With HSE06 on r2SCAN geometries, we obtain for an In atom (bonded to 5 O and 1 H; to 6 O without the defect; 1.98 Å from the defect) at an O vacancy holding one H (charge -1; as H on metal; the missing O was bonded to 2 In, 1 Ga and 1 Zn; nearest metals In at 2.1 Å, Ga at 2.1 Å, Zn at 2.2 Å, In at 2.3 Å and Zn at 3.3 Å) in a-InGaZnO4 (remark: such values missed their lab check, which had only other elements; a learned potential made the glass; it may ionize in a larger cell; metals trap two of the electrons, and in HSE06 such forms are almost never as stable as charge +1) a ¹¹⁵In NMR quadrupolar coupling parameter C_Q of 146 MHz. With PBEsol on HSE06 geometries, we obtain for a C interstitial defect paired with a H interstitial defect in diamond cubic Si [Fd-3m] (charge 0, spin 1/2, about C1 symmetry, nucleus: Si with 1 C at 1.84 Å and 2 Si at 2.28 Å, with the most spin) (remark: the isotropic part lacks core polarization) an isotropic hyperfine constant a(²⁹Si) of -111 MHz and an anisotropic part b of the silicon-29 hyperfine interaction (where A∥ = a + 2b) of -34.5 MHz. With r2SCAN, we obtain for V_O near the interface of m-ZrO2 (001) over amorphous SiO2 (0.6 Å into the amorphous SiO2 from interface 1, at a site bonded to 1 Si + 1 Zr) (remark: one site in one model; the same calculation in HSE06 missed its lab check) an effective electron correlation energy, U_eff, of the defect in charge state +1 of -0.53 eV and an effective electron correlation energy, U_eff, of the defect in charge state 0 of 1.08 eV. With ωB97M-V//ωB97X-D3(BJ), we obtain for gaseous Ru(EtCp)⁻ (triplet, anion of: (ethylcyclopentadienyl)ruthenium) (remark: the singlet is spin-contaminated, so the true gap is probably about twice this; a ground state's spin is unsure) a singlet–triplet electronic energy gap (ES − ET) of 0.18 eV. With PBEsol ΔSCF on r2SCAN geometries, we obtain for an Al antisite on the N site in wurtzite AlN [P63mc] (charge -2, atom: Al with 5 Al at 2.22 to 2.76 Å, part of the defect) (remark: such values missed their lab check, which had only other elements) an Al 2p core-electron binding energy shift (ΔCEBE) relative to the pristine lattice of -5.93 eV. Calculations on a surface Ru atom (bonded to H and 9 Ru, and to B of the adsorbate; level with the adsorbate-free surface's top heavy atom; one of 3 alike) beside intact adsorbed BH3 on bare (0001)-oriented ruthenium surface (coverage 0.99 per nm²) with RPBE ΔSCF on r2SCAN+rVV10 geometries (remark: its lab check passed, but had no case like this) yield a Ru 3d5/2 binding energy (referenced to the Fermi level, calibrated to one measured line) of 279.79 eV and a ΔEB(Ru 3d5/2) relative to the substrate line of -0.20 eV. Calculations on interstitial H at the Σ9 (114)[1-10] symmetric tilt grain boundary in bcc Mo (one H atom per 0.21 nm² of boundary, pulled along its normal at 0 K with the lateral lattice held, 36-site bicrystal 4.5 Å across at its narrowest with boundaries 14 Å apart) with PBEsol (remark: not checked against measurements; too small to tell from the scatter between runs) yield a change in ideal tensile strength relative to the clean grain boundary of 2.0 %. With CCSD(T)//ωB97X-D3(BJ), we obtain for Bi(SH) → Bi + SH (gas phase) (remark: not checked against measurements) a dissociation energy at 0 K of 2.12 eV.